Simulation summary

(100)-oriented SnFr2I4 surface in I4/mmm, tetragonal, film thickness 9.2 Å; TASK; VBM depth below vacuum 4.76 eV
(010)-oriented InTl4I5 surface in Immm, orthorhombic, film thickness 10.3 Å; r2SCAN+rVV10; VBM depth below vacuum 5.16 eV
(110)-oriented TiHfSe4 surface in Imma, orthorhombic, film thickness 12.9 Å; DFT (r2SCAN); VBM depth below vacuum 5.62 eV
Ca3W2N6, (101) film, about 8 Å thick (on the ordered crystal's own axes), with P for the outermost N; DFT (PBEsol); VBM depth below vacuum 5.10 eV
PbO (lead(II) oxide) in Pnma, orthorhombic, nanosheet, 4-layer; hybrid DFT (HSE06); VBM depth below vacuum 5.09 eV
ScOCl (scandium oxychloride), nanosheet; rSCAN; VBM depth below vacuum 8.76 eV
RaTe, (110) film, about 13 Å thick, with Ba for the outermost Ra; HSE03; VBM depth below vacuum 4.23 eV
CoAsTe in P213, (001) surface, 8.9 Å film; SCAN+rVV10; VBM depth below vacuum 4.99 eV
GaSe, sheet; PBEsol+D3(BJ); VBM depth below vacuum 5.57 eV
(010)-oriented ZnCd2SeTe2 surface in Cmc21, orthorhombic, film thickness 7.6 Å; sX-LDA; VBM depth below vacuum 6.04 eV
AlGaS3, neutral vacancy on the S sublattice (next to 3 Al and 1 Ga) in a sheet, calculated in a cell of 20 atoms; HSE12s (remark: doubtful); VBM depth below vacuum 6.70 eV
RbLi2F3 in I4/mmm, (100) surface, 5.8 Å film; DFT (PBEsol); VBM depth below vacuum 6.76 eV
(110)-oriented SnZn2SiN4 surface in Pmn21, orthorhombic, film thickness 8.4 Å; hybrid DFT (HSE06); VBM depth below vacuum 5.30 eV
Hf3S4SeTe in Cm, monoclinic, nanosheet, number of layers: 1; rVV10; VBM depth below vacuum 5.24 eV
Bi2SO6 in C2/c, (001) surface, 7.8 Å film; DFT (PBEsol); VBM depth below vacuum 6.04 eV
(010)-oriented AuNa2RbO2 surface in Pnnm, orthorhombic, film thickness 10.1 Å; hybrid DFT (HSE06); VBM depth below vacuum 3.18 eV